According to DD-RSH-CAM with spin-orbit coupling, tetragonal BiOF in I-4 has a theoretical excess of the least direct gap over the band gap by DD-RSH-CAM of 0.02 eV.